With DFT (PBEsol), we obtain for a (110)-oriented film of RhMg (about 11 Å thick, with Au for the outermost Rh) a density of states within about 0.2 eV of the Fermi level of 0.441 states/eV per atom. Calculations on ordered Ge0.5Sn0.5O2 [Pmn21, no. 31] with MACE-MPA-0+D3(BJ) (machine-learned potential) yield a volume of 11 Å³/atom. Calculations on Hg3S2Te(11-20) surface [P3m1, no. 156] (8.5 Å film) with DFT-LDA yield an ionization energy of 5.4 eV. With PBE+D3(BJ), we obtain for a neutral Bi monovacancy (V_Bi) (site 2 of 3) in BiSbTe3 [Cm, no. 8] (40-atom cell, from the pure elements) a defect formation energy of 2.0 eV. With SCAN, we obtain for In5Ag4Au2Sn [Cm, no. 8] a density of states within about 0.4 eV of the Fermi level of 0.303 states/eV per atom. Calculations on B20 manganese silicide(0 0 1) surface (11.2 Å film) with DFT-LDA yield a net moment of 0.6 μB/atom. With PBE+D3(BJ), we obtain for As4P3I3 [Cm, no. 8] (remark: doubtful: the gap is so narrow that the bands may be crossed or inverted) a theoretical band gap of 0.0 eV. Calculations on the (11-20) surface of TaSiC2 [P3m1] (9.7 Å film) with DFT (PBE) yield a work function of 4.0 eV. Calculations on Mn2PtNi5 [P4/mmm] with r2SCAN+rVV10 yield a density of states within about 0.4 eV of the Fermi level of 0.585 states/eV per atom, a spin polarisation near the Fermi level of -21.04 % and a largest spin moment on one atom of 3.571 μB. With revPBE, we obtain for MoWTa(1 0 0) surface [Fmm2, no. 42] (7.9 Å film) a density of states within about 0.2 eV of the Fermi level of 0.969 states/eV per atom. With DFT-LDA, we obtain for InGa2As2Bi [P3m1, no. 156] (remark: doubtful) a density of states within about 0.4 eV of the Fermi level of 0.184 states/eV per atom. Calculations on ordered Hf0.5Zr0.5O2 [I41/a, no. 88] with r2SCAN meta-GGA yield a theoretical band gap of 4.9 eV. Calculations on the (010) surface of TiTaSi4 [Amm2] (7.1 Å film) with DFT (PBEsol) yield a work function of 4.7 eV. Calculations on Zn4Hg2Se5Te [P3m1, no. 156] with r2SCAN meta-GGA yield a theoretical gap between filled and empty levels of 0.000 eV. With DFT (PBEsol), we obtain for MoP2 [Cmc21] a density of states within about 0.2 eV of the Fermi level of 0.166 states/eV per atom. With HSE06 hybrid DFT, we obtain for the (11-20) surface of SiGe [P-3m1] (9.9 Å film, hydrogen-capped) a theoretical band gap of 1.8 eV. Experiment gives Si0.5Ge0.5 (alloy, amorphous) an optical gap of 1.45 eV (film, hydrogenated a-Si,Ge:H, about 50 at.% Ge, glow discharge, Tauc plot). Calculations on a neutral Si monovacancy (V_Si) (site 4 of 6) in ordered Hf0.25Zr0.25Ti0.5Si2 [Amm2, no. 38] (36-atom cell) with DFT (PBEsol) yield a density of states within about 0.4 eV of the Fermi level of 0.285 states/eV per atom. With DFT-LDA, we obtain for Hf3Zr2C5 [C2/m] a density of states within about 0.4 eV of the Fermi level of 0.157 states/eV per atom. Calculations on a neutral N monovacancy (V_N) (site 6 of 6) in ordered YSc1.5In0.5N3 [Pm, no. 6] (36-atom cell) with HSEsol yield a theoretical widest gap near the Fermi level of 1.142 eV, a theoretical gap between filled and empty levels of 0.306 eV, a net spin moment of the cell of 1 μB and a largest spin moment on one atom of 0.065 μB. With MACE-MPA-0+D3(BJ) (machine-learned potential), we obtain for HfGeO4 [P21/m] a bulk modulus of 91 GPa. Experimentally, HfGeO4 (I41/a) has a bulk modulus of 242 GPa. With WC, we obtain for the (100) surface of gamma-P3N5 [Imm2] (3.9 Å film) (remark: doubtful: the gap is so narrow that the bands may be crossed or inverted) a theoretical band gap of 0.1 eV. Measurements on P3N5 (amorphous) find an optical gap of 5.1 eV (film, approximate value). With r2SCAN meta-GGA, we obtain for N-site C (C_N) in Ti2NBr [P-6m2, no. 187] (under -1% of biaxial strain in the (0001) plane (on the ordered crystal's own axes), 1 in 9) a substitution energy of 1.7 eV. Calculations on AlAg [R-3m, no. 166] with optB88-vdW yield a density of states within about 0.2 eV of the Fermi level of 0.358 states/eV per atom. Calculations on N-site C (C_N) (site 3 of 4) in ordered AlTa0.5Nb0.5N2O [P1, no. 1] (1 in 12) with DFT (PBE) yield a theoretical widest gap near the Fermi level of 2.093 eV and a theoretical gap between filled and empty levels of 0.656 eV. Calculations on GaScMgO4(11-20) surface [R3m, no. 160] (5.0 Å film) with DFT (PBE) yield a mean distance to the nearest neighbour of 1.943 Å, a distance between the film's outermost nuclei of 3.673 Å and a shortest distance between two atoms of 1.866 Å. Calculations on ordered Cs0.5Na0.5F(11-20) surface [R-3m, no. 166] (7.6 Å film) with DFT (PBE) yield a theoretical smallest direct gap of 4.696 eV. Calculations on N-site S (S_N) (4-fold site) in AlB2N3 [Imm2, no. 44] (1 in 15) with DFT (PBE) (remark: doubtful) yield a substitution energy of 5.8 eV. With DFT (PBE), we obtain for Li4SrCTe(11-20) surface [R3m, no. 160] (10.6 Å film) (remark: doubtful: the cells may differ in a second way, such as a distortion that only some of them made, so their differences needn't come from the stated change) a surface energy of 0.2 J/m2. With DFT (PBE), we obtain for a neutral Ge vacancy (next to 1 Ge and 3 Sn) in SnGeSi [P3m1] (24-atom cell, from the pure elements) a defect formation energy of 1.5 eV. With DFT (PBEsol), we obtain for Al2Ni9Ge(0001) surface [P-3m1, no. 164] (18.3 Å film) (remark: doubtful) a density of states within about 0.2 eV of the Fermi level of 1.101 states/eV per atom and a spin polarisation near the Fermi level of -28.70 %. Calculations on ordered PtGe0.5Si0.5(1 0 0) surface [Pmn21, no. 31] (5.4 Å film) with DFT-LDA yield a mean distance to the nearest neighbour of 2.392 Å, a distance between the film's outermost nuclei of 3.745 Å and a shortest distance between two atoms of 2.352 Å. Calculations on rubidium graphite(10-10) surface [P6/mmm, no. 191] (12.8 Å film) with PW91 yield a theoretical band gap of 0.0 eV. Measurements on bulk RbC8 (Fddd) find a band gap of 0 eV (a metal, no gap).